DFT results

## (001)-oriented H2MgO10P2Sb2 surface (space group P1)
r2SCAN results
remark: perhaps lowered by a distortion
γ_surf: 0.7 J m⁻²